Al4Ti2Ta (I4/mmm) | r²SCAN | electrical resistivity at 300 K 41.0 micro-ohm cm